When orthorhombic strontium stannate (Cmcm) (+1.6% uniaxial strain along [100], other dimensions held) is calculated with DFT (r2SCAN), the lowest zone-centre optic mode frequency (negative when imaginary) is 91.45 cm⁻¹, the one-third of the trace of the high-frequency dielectric tensor is 3.979 and the n_∞ (orientational average) is 1.995. We ran DFT (PBEsol) on rhombohedral Ni2PdCo (R3m) (+2.4% biaxial strain in the (0001) plane, other dimensions held) and found that its lowest zone-centre optic mode frequency (negative when imaginary) is 77.44 cm⁻¹. When stibnite antimony trisulfide (+2% uniaxial strain along [001], other dimensions held) is calculated with r2SCAN+D3(BJ), the lowest zone-centre optic mode frequency (negative when imaginary) is 22.69 cm⁻¹. When Ti6Nb4CoPd (I4/mmm) (+1.5% biaxial strain in the (110) plane) is calculated with MACE-MPA-0 (machine-learned potential), the lowest zone-centre optic mode frequency (negative when imaginary) is 70.39 cm⁻¹. When SrCuSbF (P4/nmm) is calculated with PET-MAD-S 1.6 (machine-learned potential), the lowest zone-centre optic mode frequency (negative when imaginary) is 65.35 cm⁻¹. When Mg5AsP7 (Cm) is calculated with DFT (r2SCAN), the lowest zone-centre optic mode frequency (negative when imaginary) is 75.20 cm⁻¹. When orthorhombic InAgSr (Imm2) is calculated with PET-OMAD-S (machine-learned potential), the lowest zone-centre optic mode frequency (negative when imaginary) is 58.75 cm⁻¹. We ran PET-OMat-S (machine-learned potential) on trigonal Cu2CaSrAs2 (P-3m1) and found that its lowest zone-centre optic mode frequency (negative when imaginary) is 78.51 cm⁻¹. When orthorhombic Ba2GeSe4 (Ama2) (-0.8% biaxial strain in the (001) plane) is calculated with DFT (PBEsol), the lowest zone-centre optic mode frequency (negative when imaginary) is 29.92 cm⁻¹, the one-third of the trace of the high-frequency dielectric tensor is 6.347 and the n_∞ (orientational average) is 2.519. When monoclinic Ag3CuNi (Cm) (at 16 GPa) is calculated with EAM (force field), the lowest zone-centre optic mode frequency (negative when imaginary) is 122.4 cm⁻¹. We ran HISS on orthorhombic Zn2CdS2Se (C222) and found that its lowest zone-centre optic mode frequency (negative when imaginary) is 36.72 cm⁻¹. We ran DFT (PBEsol) on tetragonal Ni2PtPdGeSi (P4mm) and found that its lowest zone-centre optic mode frequency (negative when imaginary) is 95.00 cm⁻¹. When rhombohedral Ti2MgC (R3m) is calculated with PET-OMat-S (machine-learned potential), the lowest zone-centre optic mode frequency (negative when imaginary) is 113.2 cm⁻¹. We ran DFT (PBEsol) on cubic zirconium trialuminide (Pm-3m) (at 12 GPa) and found that its lowest zone-centre optic mode frequency (negative when imaginary) is 247.8 cm⁻¹. We ran PET-MAD-S 1.6+D3(BJ) (machine-learned potential) on monoclinic AgNCO (P21/m) (-3% uniaxial strain along [100]) and found that its lowest zone-centre optic mode frequency (negative when imaginary) is 37.35 cm⁻¹. We ran hybrid DFT (HSE06) on rhombohedral Al3Ga4PAs6 (R3m) (+3% uniaxial strain along [0001], other dimensions held) and found that its lowest zone-centre optic mode frequency (negative when imaginary) is 38.90 cm⁻¹. Experimentally, unstrained ZnGeP2 (chalcopyrite, I-42d) has an electronic permittivity of 10.07 and a refractive index of 3.1 (mid-infrared). When chalcopyrite ZnGeP2 (I-42d) (+2.25% shear strain between [100] and [001]) is calculated with DFT (r2SCAN), the lowest zone-centre optic mode frequency (negative when imaginary) is 101.4 cm⁻¹, the one-third of the trace of the high-frequency dielectric tensor is 10.58 and the n_∞ (orientational average) is 3.252. When CaCu (Cmcm) (on the lattice of SrCu) is calculated with hybrid DFT (HSE06), the lowest zone-centre optic mode frequency (negative when imaginary) is 91.05 cm⁻¹. We ran EAM (force field) on cubic AlFeCo2 (Fm-3m) (-3.6% uniaxial strain along [001], other dimensions held) and found that its lowest zone-centre optic mode frequency (negative when imaginary) is 209.5 cm⁻¹. When CaLaAuGa (F-43m) is calculated with DFT (r2SCAN), the lowest zone-centre optic mode frequency (negative when imaginary) is 58.57 cm⁻¹. When orthorhombic distrontium cuprate (Immm) (+2% biaxial strain in the (010) plane, other dimensions held) is calculated with hybrid DFT (HSE06), the lowest zone-centre optic mode frequency (negative when imaginary) is 108.8 cm⁻¹. When half-Heusler PdTiGe (+1.5% biaxial strain in the (110) plane, other dimensions held) is calculated with DFT (r2SCAN), the lowest zone-centre optic mode frequency (negative when imaginary) is 191.6 cm⁻¹. We ran vdW-DF-cx on tetragonal Bi2LaO4Br (P4/mmm) and found that its lowest zone-centre optic mode frequency (negative when imaginary) is 55.32 cm⁻¹. We ran DFT (r2SCAN) on rhombohedral Al2PAs (R-3m) and found that its lowest zone-centre optic mode frequency (negative when imaginary) is 54.59 cm⁻¹ and its κ_L perpendicular to c at room temperature is 52.54 W m⁻¹ K⁻¹.